Calculated properties

Q: What does ωB97M-V/SMD//B3LYP-D4 with no outer waters give for the [La(NH2OH)(H2O)7]³⁺ complex in water (dodecahedral, singlet, ligand bound by 1 O on N, protonated at amine N; ligand, in any protonation state: hydroxylamine)?
A: The Wiberg bond order from La to the ligand's O on N is 0.45, the lowest Wiberg bond order from La to water is 0.23 and the highest Wiberg bond order from La to water is 0.26.